r2SCAN+rVV10 gives UAgBr5 (C2/c, #15) a magnetization of 0.10 T.

DFT (r2SCAN) predicts that Co6SrS8 (R-3, #148) has a net spin moment of 0.00 μB per atom.

r2SCAN+rVV10 gives C15H19IN2O2S (P-1, #2) a heat of formation of -0.17 eV per atom.

r2SCAN+rVV10 shifted to the HSE06 gap predicts that MgRb4As2 (R-3m, #166) has an ordinary index n_o at 589 nm (E ⊥ c) of 2.47 and an index of refraction along c at a wavelength of 589 nm of 3.23.

r2SCAN+rVV10 predicts that Sm2CeTl3S6 (C2/m, #12) has an average volume per atom of 27.3 Å³ per atom.

r2SCAN+rVV10 gives BaSr2BiN (P4/mmm) a heat of formation of -1.06 eV per atom.

r2SCAN+U predicts that FePuF5 (C2/c) has a heat of formation of -3.40 eV per atom.

DFT (r2SCAN) predicts that GaRuCa4 (C2/c, #15) has a heat of formation of -0.14 eV per atom.